First-principles data

According to HSE06 on r2SCAN+rVV10 geometries, wz-ZnS with a cation-site Ca concentration of 33.3% (cell relaxed to zero stress, single Zn32Ca16S48 SQS, lowest-energy polarization inversion path found with no imposed uniformity, 48 f.u.) (remark: not checked against measurements) has an energy barrier for polarization reversal of 31.1 meV per formula unit.
At the DFT (LDA) level, wurtzite GaN co-doped with Be (12.5% of cation sites) and Si (12.5% of cation sites) (zero pressure, single Ga36Be6Si6N48 SQS realization, uniform (no nucleation or domain walls) switching through the layered hexagonal structure) (remark: not checked against measurements) shows an energy barrier for polarization reversal of 457.1 meV per formula unit, a ΔE between final and initial polarization states, E_final − E_initial, with dopants kept on their original sites of 2.0 meV per formula unit and a c-axis spontaneous polarization, half the polarization change on switching of 142.5 μC cm⁻².
According to DFT-PBEsol, polar Pca2₁ HfO2 with anion-site N at 3.12% and charge-compensating O vacancies at 1.56% of the O sites (Hf32O61N2 supercell of a (001) film at -2% biaxial strain, uniform switching path through the tetragonal structure) (remark: not checked against measurements) has an energy barrier for polarization reversal of 66.8 meV per formula unit, a ΔE between final and initial polarization states, E_final − E_initial, with dopants kept on their original sites of 15.6 meV per formula unit and a c-axis spontaneous polarization, half the polarization change on switching of 56.1 μC cm⁻².
According to HSE06 on r2SCAN+rVV10 geometries, wurtzite GaN co-doped with Be (16.7% of cation sites) and Ge (16.7% of cation sites) (cell relaxed to zero stress, single Ga32Be8Ge8N48 SQS, lowest-energy polarization inversion path found with no imposed uniformity, 48 f.u.) (remark: not checked against measurements) has an energy barrier for polarization reversal of 94.4 meV per formula unit.